B2 AlFe, (110) slab, t_film = 4.0 Å by PET-OMat-S (machine-learned potential) -> surface formation energy 1.66 J m-2
orthorhombic tridymite (silicon dioxide) (C222_1, #20), (110) slab, t_film = 13.1 Å by PBEsol+D3(BJ) (remark: doubtful: it includes the strain energy of another functional's geometry) -> surface formation energy 1.83 J m-2 [measured: SiO2 (amorphous): mean surface energy = 0.27 J/m² (surface enthalpy)]
In2Ga2AlP5 (R3m, #160), (11-20) slab, t_film = 4.0 Å by GGA-PBEsol -> surface formation energy 0.62 J m-2
HgZn5Te6 (Cm), (010) surface, 19.5 Å film by Stillinger-Weber (force field) -> surface formation energy 0.70 J m-2